When Zn₂Mg₂Sr₂Si₃Ge (C2) is calculated with PET-MAD-S 1.6 (machine-learned potential), the ΔH_f is -0.4 eV/atom.
When VNiP₂ (P6₃/mmc) is calculated with r²SCAN+rVV10, the density of electronic states g(E) within roughly 0.2 eV on either side of the Fermi level is 0.483 states/eV per atom.
When CsRbH2Te2 (Pm) is calculated with r²SCAN+SOC, the directionally averaged hole effective mass (harmonic mean) is 0.728 m_0.
We ran GGA-PBEsol on HfZrPb₂O₆ (R3m) and found that its directionally averaged hole effective mass (harmonic mean) is 0.872 m_0, its modulus of rigidity (Hill average) is 58.79 GPa, its VRH-averaged elastic modulus E is 154.0 GPa, its c11 is 242.2 GPa and its c12 is 105.5 GPa.
We ran PET-MAD-S 1.6 (machine-learned potential) on Ir₂RuSi₂ (P3̄m1) and found that its ΔH_f is -0.6 eV/atom.
We ran PET-OMAD-S (machine-learned potential) on SnMoScN (P3̄m1) and found that its c44 is 77.33 GPa, its ν_H is 0.301, its isotropic aggregate V_P is 5.359 km s⁻¹, its polycrystalline shear wave velocity is 2.861 km s⁻¹ and its Debye temperature from elastic constants is 382.7 K.
We ran PET-OMat-S (machine-learned potential) on Hg3Zn3SeS3Te2 (Cm) and found that its B_0 is 47 GPa.
We ran LDA on Al₄Cu₂Pt (Cmmm) and found that its ΔH_f is -0.5 eV/atom.